{"compound": "O interstitial close to the Si(001)/SiO2 interface", "system": "0.4 Å into the Si from interface 1, bonded to 2 Si at charge +2, bonded to 2 Si at charge -2", "method": "HSE06 hybrid DFT", "remark": "one site in one model; its rebonding leaves an atom further out short of a bond; this method missed its lab check", "isotropic Si-29 hyperfine coupling constant of the atom with the largest spin density, charge state -1 [MHz]": -293.8}